Task: estimate the PBEsol result for Pb2CdZnSe4 (Pm).
Answer: average electron effective mass 0.47 mₑ

Q: What does v2-sregTM give for Cs2NaMnH6 (P-3m1)?
A: The average electron effective mass is 1.66 mₑ.

Q: What does r²SCAN+D3(BJ) give for AgBaCuSe2 (Cmme, #67)?
A: The average electron effective mass is 0.48 mₑ.

Q: What does HSE06+D3(BJ) give for C3H5N3O8 (Cmc21, #36) (remark: doubtful)?
A: The average electron effective mass is 6.07 mₑ.

Task: estimate the BEEF-vdW result for C6H2B2Cl2Se4 (P-1, #2) (under biaxial strain of -3% in the (001) plane).
Answer: average electron effective mass 1.19 mₑ

Q: What does HSE06 give for monoclinic Cu2SiS3 (Cc) (-1.5% biaxial strain in the (001) plane)?
A: The average electron effective mass is 0.30 mₑ.

Q: What does HSE06 give for MgPo (magnesium polonide) (F-43m, #216)?
A: The average electron effective mass is 0.11 mₑ.

Task: estimate the r²SCAN+D4 result for CH4N2S (P21/c) (at 4 GPa).
Answer: average electron effective mass 1.32 mₑ

Task: estimate the LAK result for Pb5SSe3Te (I4mm).
Answer: average electron effective mass 0.37 mₑ

Task: estimate the r2SCAN result for KPb2Rb3Zn2 (Pm, #6).
Answer: average electron effective mass 0.31 mₑ

Q: What does r²SCAN+D3(BJ) give for AsBiSe2Te (R-3m, #166)?
A: The average electron effective mass is 0.13 mₑ.

Task: estimate the r2SCAN result for BaIn2Te4 (I422).
Answer: average electron effective mass 0.26 mₑ

Task: estimate the vdW-DF-cx result for PtN2 (Pa-3).
Answer: average electron effective mass 0.73 mₑ

Q: What does PBEsol+D3 give for ZnO (zinc oxide) (R3m, #160) (under biaxial strain of -1% in the (10-10) plane)?
A: The average electron effective mass is 0.15 mₑ.
In the lab, unstrained ZnO (P63mc) shows an electron mass of 0.27 m_e (mean value).

Q: What does GLLB-SC give for LiInTe2 (I-42d) (on the lattice of LiGaTe2)?
A: The average electron effective mass is 0.43 mₑ.

Task: estimate the PBEsol result for BaK2O7Ta2 (I4/mmm, #139).
Answer: average electron effective mass 0.43 mₑ